Computed values

(001) Ba3Cu2O6 surface (I4/mmm, #139) by r2SCAN (remark: on (001), nearest to Ba and O) -> energy barrier for dissociating gaseous H2 on the surface (r²SCAN) 0.198 eV, TS energy for H2 bond scission calculated with the r2SCAN meta-GGA 0.20 eV
(0001) RbNi2In9 surface (P6/mmm, #191) by r2SCAN (remark: on the RbNi2In3 side of (0001), nearest to Ni) -> energy barrier for dissociating gaseous H2 on the surface (r²SCAN) 0.261 eV
(001) Cu2HgGeTe3S surface (Cm, #8) by r2SCAN (remark: on the first side of (001), next to Cu and S) -> energy barrier for dissociating gaseous H2 on the surface (r²SCAN) 1.43 eV, dissociative chemisorption energy of H2 with fragments on neighbouring sites at the r²SCAN level 1.31 eV, TS energy for H2 bond scission calculated with the r2SCAN meta-GGA 1.43 eV
(010) ε-Cu3Sn surface (Cmcm, #63) by r2SCAN (remark: on (010), next to Cu) -> energy barrier for dissociating gaseous H2 on the surface (r²SCAN) 0.557 eV, dissociative chemisorption energy of H2 with fragments on neighbouring sites at the r²SCAN level 0.23 eV, TS energy for H2 bond scission calculated with the r2SCAN meta-GGA 0.56 eV
(001) CuGe2As3 surface (Cc, #9) by r2SCAN (remark: on the As side of (001), next to As) -> energy barrier for dissociating gaseous H2 on the surface (r²SCAN) 0.449 eV, dissociative chemisorption energy of H2 with fragments on neighbouring sites at the r²SCAN level -1.03 eV, TS energy for H2 bond scission calculated with the r2SCAN meta-GGA 0.45 eV
Zn3TeS2 (Cc), (010) surface by r2SCAN (remark: on (010), next to S and Zn) -> energy barrier for dissociating gaseous H2 on the surface (r²SCAN) 1.214 eV, dissociative chemisorption energy of H2 with fragments on neighbouring sites at the r²SCAN level 0.77 eV, TS energy for H2 bond scission calculated with the r2SCAN meta-GGA 1.21 eV
K2PbTe2 (P21/c), (10-1) surface by r2SCAN (remark: on (10−1), nearest to Pb and Te) -> energy barrier for dissociating gaseous H2 on the surface (r²SCAN) 1.297 eV
LaMg6Ge2 (P-3m1), (01-13) surface by r2SCAN (remark: on (01−13), next to Ge and La) -> energy barrier for dissociating gaseous H2 on the surface (r²SCAN) 0.685 eV, kinetic barrier to dissociation of surface-bound H2 with the r2SCAN meta-GGA 0.79 eV, TS energy for H2 bond scission calculated with the r2SCAN meta-GGA 0.68 eV
(01-18) PrYMg6 surface (R-3m, #166) by r2SCAN (remark: on (01−18), with the saddle 0.15 eV below the gas) -> energy barrier for dissociating gaseous H2 on the surface (r²SCAN) 0 eV
Cu3Si (P63/mmc), (0001) surface by r2SCAN (remark: on (0001), next to Cu) -> energy barrier for dissociating gaseous H2 on the surface (r²SCAN) 0.765 eV, dissociative chemisorption energy of H2 with fragments on neighbouring sites at the r²SCAN level -0.36 eV, TS energy for H2 bond scission calculated with the r2SCAN meta-GGA 0.77 eV
(113) Ca2AuGa5 surface (Amm2, #38) by r2SCAN (remark: on the AuGa side of (113), next to Ca) -> energy barrier for dissociating gaseous H2 on the surface (r²SCAN) 0.244 eV, kinetic barrier to dissociation of surface-bound H2 with the r2SCAN meta-GGA 0.35 eV, TS energy for H2 bond scission calculated with the r2SCAN meta-GGA 0.24 eV
(011) NaAuGe surface (Imm2, #44) by r2SCAN (remark: on the NaAu side of (011), next to Au) -> energy barrier for dissociating gaseous H2 on the surface (r²SCAN) 0.844 eV, TS energy for H2 bond scission calculated with the r2SCAN meta-GGA 0.84 eV
(010) CeTe2S surface (Cmcm, #63) by r2SCAN (remark: on (010), next to Te) -> energy barrier for dissociating gaseous H2 on the surface (r²SCAN) 2.37 eV
(001) Zn2VO4 surface (P4_122, #91) by r2SCAN (remark: on (001), next to O and Zn) -> energy barrier for dissociating gaseous H2 on the surface (r²SCAN) 0.752 eV, kinetic barrier to dissociation of surface-bound H2 with the r2SCAN meta-GGA 0.88 eV, TS energy for H2 bond scission calculated with the r2SCAN meta-GGA 0.75 eV, dissociative chemisorption energy of H2 with fragments on neighbouring sites at the r²SCAN level -0.21 eV
(0001) Ca3Ni7B2 surface (R-3m, #166) by the study of a molecule's splitting in DFT (r²SCAN, on a path from the gas that only a learned potential relaxed) (remark: on (0001)) -> energy barrier for dissociating gaseous H2 on the surface (r²SCAN) 0 eV
(100) Ag2HgGeSe4 surface (I-42m, #121) by r2SCAN (remark: on the second side of (100), next to Se) -> energy barrier for dissociating gaseous H2 on the surface (r²SCAN) 0.547 eV, TS energy for H2 bond scission calculated with the r2SCAN meta-GGA 0.55 eV, dissociative chemisorption energy of H2 with fragments on neighbouring sites at the r²SCAN level 0.17 eV
(101) SrGaAs surface (Pnma, #62) by r2SCAN (remark: on (101), next to Ga and Sr) -> energy barrier for dissociating gaseous H2 on the surface (r²SCAN) 0.714 eV, kinetic barrier to dissociation of surface-bound H2 with the r2SCAN meta-GGA 0.80 eV, TS energy for H2 bond scission calculated with the r2SCAN meta-GGA 0.71 eV, dissociative chemisorption energy of H2 with fragments on neighbouring sites at the r²SCAN level -0.24 eV
Hg2CdTe3 (Cc), (010) surface by r2SCAN (remark: on the HgCdTe2 side of (010), next to Hg and Te) -> energy barrier for dissociating gaseous H2 on the surface (r²SCAN) 1.186 eV, dissociative chemisorption energy of H2 with fragments on neighbouring sites at the r²SCAN level 0.89 eV, TS energy for H2 bond scission calculated with the r2SCAN meta-GGA 1.19 eV
(0001) Y4InN3 surface (P6_3/mmc, #194) by r2SCAN (remark: on the Y side of (0001), nearest to Y) -> energy barrier for dissociating gaseous H2 on the surface (r²SCAN) 0.148 eV, TS energy for H2 bond scission calculated with the r2SCAN meta-GGA 0.15 eV
(110) Ga4As3N surface (P-43m, #215) by r2SCAN (remark: on the GaAs2 side of (110), next to As and Ga) -> energy barrier for dissociating gaseous H2 on the surface (r²SCAN) 0.505 eV, dissociative chemisorption energy of H2 with fragments on neighbouring sites at the r²SCAN level -0.05 eV, TS energy for H2 bond scission calculated with the r2SCAN meta-GGA 0.51 eV
(10-11) YbMg2Bi2 surface (P-3m1, #164) by r2SCAN (remark: on (10−11), next to Bi and Mg) -> energy barrier for dissociating gaseous H2 on the surface (r²SCAN) 1.401 eV, kinetic barrier to dissociation of surface-bound H2 with the r2SCAN meta-GGA 1.53 eV, TS energy for H2 bond scission calculated with the r2SCAN meta-GGA 1.40 eV, dissociative chemisorption energy of H2 with fragments on neighbouring sites at the r²SCAN level 1.39 eV
(20-21) Ti6Ga2O surface (P-3m1, #164) by r2SCAN (remark: on (20−21), with the saddle 0.47 eV below the gas) -> energy barrier for dissociating gaseous H2 on the surface (r²SCAN) 0 eV
(010) LaNiSn2 surface (Cmcm, #63) by r2SCAN (remark: on (010), next to La) -> energy barrier for dissociating gaseous H2 on the surface (r²SCAN) 0.223 eV, kinetic barrier to dissociation of surface-bound H2 with the r2SCAN meta-GGA 0.39 eV, TS energy for H2 bond scission calculated with the r2SCAN meta-GGA 0.22 eV
(110) LuY2O2Se2Br surface (I4mm, #107) by r2SCAN (remark: on (110), next to O and Y) -> energy barrier for dissociating gaseous H2 on the surface (r²SCAN) 0.057 eV, kinetic barrier to dissociation of surface-bound H2 with the r2SCAN meta-GGA 0.26 eV, TS energy for H2 bond scission calculated with the r2SCAN meta-GGA 0.06 eV, dissociative chemisorption energy of H2 with fragments on neighbouring sites at the r²SCAN level -0.66 eV